Computed values

1. TaNbRu₆ [C2/m]: r²SCAN length of lattice vector a 8.713 Å, cell length b 3.861 Å, unit cell dimension c 7.723 Å